crystal & system & functional & remark & result \\
\hline
amorphous Ga2O3 & Ga atom (neighbours O at 1.86, 1.93, 1.95 and 2.04 Å; H at 1.64 Å; nearest metal Ga at 3.09 Å; 1.64 Å from the defect) at an O vacancy holding one H (charge -1; as H on metal; the missing O was bonded to 3 Ga; nearest metals Ga at 2.0 Å, Ga at 2.0 Å, Ga at 2.6 Å, Ga at 2.7 Å and Ga at 3.0 Å) & HSE06 on r2SCAN geometries & such values missed their lab check; a learned potential made the glass; metals trap two of the electrons & C_Q(⁷¹Ga) -20.0 MHz; η (EFG) 0.68 \\
amorphous ternary oxide containing indium and gallium in a mole ratio of 1 to 5 & Ga atom (bonded to 5 O at 1.88 to 2.14 Å), defect-free, quenched sample 8 & HSE06 on r2SCAN geometries & such values missed their lab check; a learned potential made the glass & C_Q(⁷¹Ga) -15.9 MHz \\
amorphous ternary oxide containing gallium and zinc in a mole ratio of 2 to 1 & Ga atom (bonded to 4 O; 3.59 Å from the defect) at interstitial H (charge -1; as H on metal; nearest metals Zn at 1.7 Å, Zn at 1.7 Å, Ga at 2.5 Å, Ga at 3.1 Å and Ga at 3.3 Å) & HSE06 on r2SCAN geometries & such values missed their lab check; a learned potential made the glass; usually not the lowest form at this charge; includes a lasting rearrangement of the glass & C_Q(⁷¹Ga) -6.9 MHz \\
amorphous multicomponent oxide with In, Ga and Zn cations in a mole ratio of 1:4:1 & Ga atom (neighbours O at 1.81, 1.83 and 1.91 Å; H at 1.58 Å; nearest metal Ga at 3.02 Å; 1.58 Å from the defect) at an O vacancy holding one H (charge -1; as H on metal; the missing O was bonded to 1 In, 2 Ga and 1 Zn; nearest metals Ga at 1.7 Å, Zn at 2.1 Å, In at 2.3 Å, Ga at 2.6 Å and Ga at 3.4 Å) & HSE06 on r2SCAN geometries & such values missed their lab check; a learned potential made the glass; metals trap two of the electrons, and in HSE06 such forms are almost never as stable as charge +1; includes a lasting rearrangement of the glass & C_Q(⁷¹Ga) 14.1 MHz; η (EFG) 0.75 \\